{"formula": "LaF3(0001)", "case": "ligand transfer F* + Al(C2H5)3 → C2H5* + AlF(C2H5)2, which hands C2H5 to a top La atom (originally bonded to 9 F), 1.33 nm² cell", "xc": "transition-state theory on HSE06-D3(BJ)//r²SCAN+rVV10", "remark": "r2SCAN+rVV10 missed its lab check on barriers; a higher saddle may lie on the way; a lower path may exist; the products lie above the transition state", "log10 of the rate constant of crossing the barrier in s⁻¹ (from the adsorbed state, 150 °C)": -6.8, "log10 of the rate constant of crossing the barrier in s⁻¹ (from the adsorbed state, 250 °C)": -3.1, "log10 of the rate constant of crossing the barrier in s⁻¹ (from the adsorbed state, 350 °C)": -0.6}
{"formula": "bare rutile SnO2(110)", "case": "reaction Sn* + 4 iPrOH(g) → Sn vacancy holding 4 H + Sn(OiPr)4(g) at a top Sn atom (originally bonded to 5 O), 1.29 nm² cell", "xc": "RPBE//r²SCAN+rVV10", "remark": "r2SCAN+rVV10 missed its lab check on which materials etch; sensitive to the slab's thickness", "overall reaction energy per atom removed [eV]": 0.00}
{"formula": "amorphous In-Ga-Zn oxide (In:Ga:Zn = 4:1:1)", "case": "O atom (bonded to 2 In and 1 Ga; 2.85 Å from the defect) at an O vacancy with one H 4.0 Å away (charge -1; as H on metal; the missing O was bonded to 4 In; the metals nearest to the vacant site are In at 1.7 Å, In at 1.9 Å, In at 2.0 Å, Zn at 3.7 Å and Ga at 3.8 Å)", "xc": "r²SCAN", "remark": "such values missed their lab check; a learned potential made the glass; metals trap two of the electrons, and in HSE06 such forms are almost never as stable as charge +1", "quadrupole coupling C_Q of ¹⁷O [MHz]": 5.74, "field-gradient asymmetry η": 0.22}
{"formula": "F/Si(100)-(2×1) with F-Si-Si-F dimers", "case": "etch step (*O)(*Si)(*SiF)SiF + F2(g) → (*O)(*SiF)SiF2 + *SiF (F2 breaking the Si-Si back bond; O inserted in one of its back bonds), 1.18 nm² supercell", "xc": "rev-vdW-DF2//r²SCAN+rVV10", "remark": "not checked against measurements", "reaction energy (from the separated reactants to the product) [eV]": -7.36}
{"formula": "NF₃ adsorption on chlorinated monoclinic HfO₂(1̄11) bearing 2.3 μ1-Cl and 6.9 μ2-Cl per nm²", "case": "non-dissociative adsorption, θ = 0.76 nm⁻²", "xc": "r²SCAN+rVV10", "net Bader charge on the adsorbate [e]": -0.01, "vacuum level shift on adsorption [eV]": 0.01}
{"formula": "In-Zn-O in the amorphous phase (In:Zn at. ratio 2:1)", "case": "random O atom, without defects", "xc": "LAK with a full core hole on r²SCAN geometries", "remark": "such values missed their lab check; a learned potential made the glass", "centroid of the O K-edge absorption (over 528 to 548 eV, with 1 eV broadening, calibrated to ZnO's measured peak, highest of 64 sites) [eV]": 538.92, "scatter (1σ) of the centroid of the O K-edge absorption (over 64 sites) [eV]": 0.21, "centroid of the O K-edge absorption (over 528 to 548 eV, with 1 eV broadening, calibrated to ZnO's measured peak, mean over the 4 sites where it's bonded to 2 In and 1 Zn) [eV]": 538.43, "centroid of the O K-edge absorption (over 528 to 548 eV, with 1 eV broadening, calibrated to ZnO's measured peak, mean over the 9 sites where it's bonded to 2 In and 2 Zn) [eV]": 538.40, "centroid of the O K-edge absorption (over 528 to 548 eV, with 1 eV broadening, calibrated to ZnO's measured peak, mean over the 10 sites where it's bonded to 3 In) [eV]": 538.22, "centroid of the O K-edge absorption (over 528 to 548 eV, with 1 eV broadening, calibrated to ZnO's measured peak, mean over the 26 sites where it's bonded to 3 In and 1 Zn) [eV]": 538.23}
{"formula": "the reaction C2H2* → 2 CH* on Al/Cu-terminated η2-CuAl(001) (axes b < c < a)", "xc": "RPBE//rev-vdW-DF2", "remark": "not checked against measurements", "reaction energy (each species adsorbed separately) [eV]": 0.42}
{"formula": "PtAl2", "sg": "Fm-3m", "case": "S migration by the interstitial mechanism, at rest S takes a site of Pt and pushes that atom out, under 1 bar of S2, as if the solution stayed dilute and no compound formed", "xc": "r²SCAN+rVV10 + harmonic transition-state theory on rescaled r²SCAN geometries and vibrations", "remark": "not checked against measurements; the lowest interstitial has a host atom off its site, which may take a high barrier to reach; in the undisturbed crystal it would dissolve less, bind to vacancies much more strongly and perhaps move faster; beyond the dilute limit, so only a formal value", "log10 of the permeability in atoms/(m s) (100 °C)": -1.1, "log10 of the permeability in atoms/(m s) (400 °C)": 7.3, "log10 of the permeability in atoms/(m s) (800 °C)": 11.2}
{"formula": "α-quartz silicon dioxide", "case": "zirconium substituting for silicon neighboring zirconium substituting for silicon, charge -1, spin 1/2, about C1 symmetry, nucleus: O with 1 Si at 1.58 Å and 1 Zr at 1.97 Å, 3.69 Å from the atom with the most spin", "xc": "HSE", "remark": "a lower, rearranged state exists", "isotropic ¹⁷O hyperfine coupling a [MHz]": -19.4, "axial ¹⁷O hyperfine coupling b (A∥ = a + 2b) [MHz]": -3.35, "quadrupole coupling eQVzz/h of ¹⁷O [MHz]": -2.98, "field-gradient asymmetry η": 0.27, "net spin on the atom (in its Voronoi cell) [electrons]": 0.064, "net s spin on the atom (in its PAW sphere) [electrons]": 0.002}
{"formula": "wurtzite GaN with Sr on 4.17% of the cation sites and Si on 4.17% of the cation sites", "case": "stress-free, one quasi-random Ga44Sr2Si2N48 cell, uniform polarization reversal through the layered hexagonal structure", "xc": "r²SCAN+rVV10", "remark": "this method missed its lab check; real films switch at far lower fields", "intrinsic coercive field from the path's steepest slope (forward) [MV/cm]": 43.9, "intrinsic coercive field from the path's steepest slope (backward) [MV/cm]": 44.5}
{"formula": "zincblende SiGe", "case": "silver substituting for silicon, an ordered alloy, charge +1, spin 1, about Cs symmetry, nucleus: Ag with 4 Ge at 2.52 to 2.58 Å, part of the defect, 2.52 Å from the atom with the most spin", "xc": "DD-PBE0 on HSE06 geometries", "net spin on the atom (in its Voronoi cell) [electrons]": 0.257}
{"formula": "monoclinic ScAl₇N₈", "sg": "Cm, #8", "case": "gold at an interstitial site, chemically ordered alloy", "xc": "DD-RSH-CAM", "remark": "a lower state may be missing; spin-orbit coupling matters here, and is left out; less sure for a partly filled d or f shell; the carriers may be the host's own; a charge may not be stable; this method missed its lab check", "transition level above valence band (+3/+1) [eV]": 0.62, "transition level below conduction band (+3/+1) [eV]": 5.38}
{"formula": "clean Cu(111) surface", "case": "Cl atom (bonded to W, and to 2 Cu of the surface; one of 2 alike) of intact adsorbed WCl5, areal coverage of 1.14 per square nanometer", "xc": "r²SCAN on r²SCAN+rVV10 geometries", "remark": "may be in another magnetic state", "Bader charge of Cl (ground state) [e]": -0.55, "Bader charge of Cl (with the core hole, counting its charge) [e]": -0.03, "adsorbate's gain of Bader electrons with the core hole (which overstates the charge transfer)": 0.76}
{"formula": "α-In₂Se₃-type monolayer of Ga₂S₂Se (S-Ga-Se-Ga-S from the bottom)", "case": "octahedral-metal form with centred middle anion (AbCaB), at the polar phase's lattice", "xc": "r²SCAN+rVV10", "remark": "not checked against measurements", "energy relative to the polar form [meV per 5-atom cell]": 316.81}
{"formula": "hexagonal lanthana", "sg": "P3̄m1, #164", "case": "zirconium substituting for lanthanum neighboring hydrogen at an interstitial site, charge +1, spin 1/2, about C1 symmetry, nucleus: Zr with 5 O at 2.05 to 2.22 Å and 1 H at 2.42 Å, part of the defect, 2.42 Å from the atom with the most spin", "xc": "PBEsol on HSE06 geometries", "remark": "hardly checked against measurements for such a metal; this charge is never the stable one; the orbital term is left out, and may be large; the isotropic part lacks core polarization", "axial ⁹¹Zr hyperfine coupling b (A∥ = a + 2b) [MHz]": -18.1}
{"formula": "Ga-Zn-O in the amorphous phase (Ga:Zn at. ratio 1:2)", "case": "O atom (bonded to 2 Ga and 1 Zn; 3.92 Å from the defect) at an O vacancy holding one H (charge +1; as H on metal; the missing O was bonded to 1 Ga and 2 Zn; nearest metals Ga at 1.7 Å, Zn at 2.0 Å, Zn at 2.1 Å, Ga at 3.0 Å and Zn at 3.4 Å)", "xc": "LAK on r²SCAN geometries", "remark": "such values missed their lab check; a learned potential made the glass", "quadrupole coupling C_Q of ¹⁷O [MHz]": 4.13}
{"formula": "bare Ru(0001) surface", "case": "ordered monolayer of the amine C10H6F17N (R-NH2 → RNH2*, R = 1H,1H,2H,2H-perfluorodecyl), surface density 2.27 molecules per nm², 1 in each cell", "xc": "BEEF-vdW on rev-vdW-DF2 geometries", "remark": "not checked against measurements", "reaction energy per molecule (from the uncoated surface and the gas, negative if favourable) [eV]": -1.64, "work function of the uncoated surface [eV]": 5.23}
{"formula": "gaseous SnH3(NiPr2)", "case": "name: (diisopropylamido)trihydridotin", "xc": "binary-encounter-Bethe (BEB) theory on Hartree-Fock orbitals with an ωB97M-V threshold", "remark": "this method missed its lab check", "peak total electron-impact ionization cross section [Å²]": 23.0}
{"formula": "orthorhombic titanium monosilicide (TiSi)", "sg": "Pnma, #62", "case": "(110) cleavage, FeB-type structure, b < c < a setting, cleaved across a 0.47 Å interplanar gap, Ti-terminated on both faces", "xc": "r²SCAN", "rigid separation energy (at a rigid opening of 0.15 Å) [J/m²]": 0.141, "rigid separation energy (at a rigid opening of 0.3 Å) [J/m²]": 0.477, "rigid separation energy (at a rigid opening of 0.45 Å) [J/m²]": 0.909, "rigid separation energy (at a rigid opening of 0.52 Å) [J/m²]": 1.124, "rigid separation energy (at a rigid opening of 0.6 Å) [J/m²]": 1.369, "rigid separation energy (at a rigid opening of 0.8 Å) [J/m²]": 1.943}
{"formula": "gas-phase dissociative electron attachment e⁻ + VEtCl3 → VEtCl2 + Cl⁻", "xc": "CCSD(T)//ωB97X-D3(BJ)", "remark": "not checked against measurements; some of this molecule's thresholds have a large triples correction", "thermochemical threshold energy at 0 K [eV]": -0.05}
{"formula": "otherwise H-covered Ge(110)", "case": "band of the Ge-H stretch of GeH bonded to three Ge (2 modes per cell) at the reacting site after the step GeH4(g) → GeH3* + H* (at two bonded surface atoms (bare Ge and bare Ge)), 1.4 nm² cell", "xc": "r²SCAN+rVV10", "remark": "not checked against measurements; the product may have lower forms", "infrared intensity (per cell, field normal to the surface) [km/mol]": 25}
{"formula": "OH,H-passivated AlN(101̄0) (1 OH per outermost Al, 1 H per outermost N)", "case": "recoil ejection of Al(OH) from the surface, individual trajectory after a 15.55 eV surface-normal kick toward the vacuum on Al(OH) as a whole, linked to the slab by 3 Al–N bonds, its Al located 2.16 Å below the uppermost atom, 0.93 nm² cell at 0 K", "xc": "r²SCAN molecular dynamics", "gain in potential energy (at 6.57 fs) [eV]": 1.60, "gain in potential energy (at 13.5 fs) [eV]": 4.34, "gain in potential energy (at 21.32 fs) [eV]": 7.20, "gain in potential energy (at 31.78 fs) [eV]": 9.50, "gain in potential energy (at 43.78 fs) [eV]": 10.68, "gain in potential energy (at 58.78 fs) [eV]": 11.63}
{"formula": "cubic RuTi", "sg": "Pm3̄m, #221", "case": "magnesium substituting for titanium", "xc": "r²SCAN", "Bader charge of Mg [e]": 1.58, "magnetic moment of Mg [μB]": 0, "relaxation volume [Å³]": 0.3, "shortest Mg-Ru distance [Å]": 2.70, "shortest Mg-Ti distance [Å]": 3.03}
{"formula": "WCl₅ adsorbate on a clean bixbyite Y₂O₃(111) slab", "case": "non-dissociative adsorption, θ = 0.52 nm⁻²", "xc": "RPBE-D3//r²SCAN+rVV10", "remark": "not checked against measurements", "adsorption energy (negative if bound) [eV]": -3.77}